Calculated properties

optB88-vdW on rev-vdW-DF2 geometries predicts that an ordered monolayer of the carboxylic acid C13H26O2 (R-COOH → RCOO* + ½ H2, R = dodecyl) on bare CoSi2(111), ending in a Si-Co-Si trilayer (5.47 molecules/nm², 2 per cell) (remark: not checked against measurements; includes a rearrangement of the surface) has a per-molecule reaction energy ΔE$_{r}$ (from the uncoated surface and gaseous reactant, ΔE$_{r}$ < 0 favorable) of -1.61 eV.

PBEsol on r2SCAN geometries predicts that dissolved Hf in Ni3Si [Pm-3m] (rich limits set by the pure elements or spontaneous vacancies, ignoring other compounds) (remark: the same calculation in r2SCAN missed its lab check; this route is in doubt) has a Q (V_Ni mechanism, equilibrium, Ni-rich, from the most stable site) of 4.67 eV and an equilibrium activation energy for diffusion by the Ni vacancy mechanism, relative to its most stable site (Si-rich limit) of 1.71 eV.

DFT-r2SCAN gives an O atom (bonded to 3 In; 3.39 Å from the defect) at interstitial H (charge -1; as H on metal; nearest metals Ga at 1.6 Å, In at 2.3 Å, In at 3.0 Å, Ga at 3.4 Å and In at 3.5 Å) in amorphous indium-gallium oxide (3:1 In:Ga) (remark: such values missed their lab check; a learned potential made the glass; usually not the lowest form at this charge; includes a lasting rearrangement of the glass) a ¹⁷O NMR quadrupolar coupling parameter C_Q of 3.71 MHz and an electric-field-gradient (EFG) asymmetry η of 0.48.

rev-vdW-DF2 predicts that the band of the bend of OH bonded to two Hf (the 2nd highest in wavenumber of 4 such; one mode per cell) at the reacting site before the step O-H* + O-MoO2Cl* → (O)2MoO2* + HCl (earlier: MoO2Cl2 binds at O-H and loses Cl as HCl) on hydroxylated ($\bar{1}$11) face of monoclinic-phase HfO$_{2}$ with singly coordinated OH at 2.3 nm⁻² and bridging OH at 2.3 nm⁻² (supercell cross-section 1.3 nm²) (remark: such values missed their lab check in r2SCAN+rVV10; other bonds also changed, which the equation doesn't show) has a vibrational frequency in the harmonic approximation of 872 1/cm.

DFT-r2SCAN predicts that the O-F pair (O$_{\mathrm{F}}$–F$_{\mathrm{i}}$) in cubic CaF$_{2}$ (charge 0, C3v symmetry, local vibrational mode: the only one found about its light atoms, mainly a stretch of F-O) (remark: the ground state's spin is unsure; the defect has a further local mode, which wasn't calculated) has a ν$_{harm}$(¹⁸O) − ν$_{harm}$(¹⁶O) for isotopic substitution of the defect O of -27.7 1/cm.

B3LYP-D4/C-PCM gives Si–N bond cleavage in Si(NH$_{2}$)F$_{2}$-N(SiH$_{3}$)$_{2}$ (a silicon nitride cluster model) by OH⁻ with N(CH$_{3}$)$_{4}$⁺ in aqueous solution (1 M pre-complexed etchant, +3 explicit H2O, associative route) (remark: this method missed its lab check; ωB97M-V's Si-N barriers are far below those from measured etch rates) a free energy difference at 25 °C between the two points that fix the ωB97M-V barrier (upper minus lower) of 69.4 kJ mol⁻¹.

rev-vdW-DF2 gives the reaction SiH$_{3}$CH$_{3}$* → CH$_{3}$* + SiH$_{3}$* on Si-terminated TaSi$_{2}$(10$\bar{1}$2) precovered with 3.9 N(CH$_{3}$)$_{2}$ per nm² (cell cross-section 1.53 nm^2) (remark: this method missed its lab check on clean surfaces' barriers; the layer rearranges into a higher form than its reference, and a lower one may exist; only an estimate, as no saddle converged) a TS energy vs. gas-phase reactant of 2.05 eV.

DD-PBE0 on HSE06 geometries gives the Li-Mg pair (Li$_{\mathrm{Al}}$–Mg$_{\mathrm{Al}}$) in AlN (charge 0, spin 3/2, about Cs symmetry, nucleus: Mg with 4 N at 2.00 to 2.08 Å, part of the defect, 2.08 Å from the atom with the most spin) (remark: the isotropic part lacks core polarization) an A$_{iso}$(²⁵Mg) of 0.93 MHz and a ²⁵Mg axial hyperfine parameter b (A∥ = a + 2b) of -0.47 MHz.

RPBE gives NbC [Fm$\bar{3}$m, No. 225] (tensile loading in the [100] direction, uniaxial stress state) (remark: the same calculation in r2SCAN missed its lab check; in r2SCAN an instability sets in before the peak) a tensile σ$_{ideal}$ (first true-stress peak) of 36.5 GPa.

ωB97M-V//ωB97X-D3(BJ) gives the gas-phase ion-pair formation e⁻ + Cu(acac)(C2Me2) → Cu(C2Me2)⁺ + acac⁻ + e⁻ (C2Me2: 2-butyne, acac: acetylacetonato) (remark: not checked against measurements) a thermochemical threshold at 0 K of 7.41 eV.

RPBE on rescaled r2SCAN geometries gives Ru on one Ir site paired with O displaced from the center of a second, vacant Ir site in Ir [Fm$\bar{3}$m, No. 225] (4.30 Å pair in a 108-site cell, parent sites 4.72 Å apart, 1 host atom common to both first shells, O–Ir coordination number 3) (remark: the same calculation in r2SCAN missed its lab check on indium's pairs in Cu and Ag; may include binding to the vacancy beside O) a binding energy (positive for attraction) of 0.022 eV.

r2SCAN+rVV10 gives isolated Mn(ads) on biaxially strained Au(111) (ε = −3%, compressive) a hcp−fcc hollow-site energy difference of 0.019 eV.

PW6B95-D3(BJ)//ωB97X-D3(BJ) predicts that the protonolysis reaction ReF$_{6}$ + HN(CH$_{3}$)$_{2}$ → Re(N(CH$_{3}$)$_{2}$)F$_{5}$ + HF in the gas phase (remark: the same calculation in ωB97M-V missed its lab check on activation energies; strong spin-orbit coupling is left out) has an enthalpy of the doublet transition state relative to the separated reactants at 298 K of 29.9 kJ mol⁻¹.

r2SCAN with half a core hole gives an O atom (neighbours Ga at 1.95 Å (which has 4 O), Zn at 2.05 Å (4 O), Ga at 2.14 Å (3 O), Ga at 2.19 Å (5 O); 2.92 Å from the defect) at an O vacancy (charge 0; the missing O was bonded to 2 Ga and 1 Zn; nearest metals Ga at 1.5 Å, Ga at 1.8 Å, Ga at 3.2 Å, Zn at 3.3 Å and Zn at 3.4 Å) in amorphous mixed oxide of indium, gallium and zinc in the atomic proportions 1:1:2 (remark: such values missed their lab check; a learned potential made the glass; includes a lasting rearrangement of the glass) an O K-edge XANES onset shift (same atom, with defect minus without) of -0.18 eV and an O K-edge absorption centroid shift relative to the same atom without the defect of -0.41 eV.

rev-vdW-DF2 gives Hf(HCl)Cp2(NH)Cl adsorbed on Hf/N-terminated HfN(100) (remark: this method missed its lab check; an adsorbate's ring lies on the surface, and has nearly left its metal) a formation energy (reference states: Hf(s), CH$_{4}$(g), HCl(g), NH$_{3}$(g), H$_{2}$(g)) of 4.58 eV.

DFT-r2SCAN predicts that an O atom (bonded to 1 In, 1 Ga and 1 Zn; 3.21 Å from the defect) at interstitial H (charge +1; as a hydroxyl; nearest metals Ga at 2.3 Å, Zn at 2.3 Å, Zn at 2.7 Å, Ga at 2.8 Å and In at 3.0 Å) in reduced-density amorphous InGaZnO$_{4}$ (ρ = 5.53 g cm⁻³) (remark: not checked against measurements; a learned potential made the glass; without the cell's charged background, about 0.2 eV higher per unit of positive charge; with the core hole its sign may differ) has an O 1s BE shift (initial state only) vs. mean O BE of the defect-free film of -0.03 eV and a change in the atom's initial-state O 1s binding energy on introducing the defect of 0.24 eV.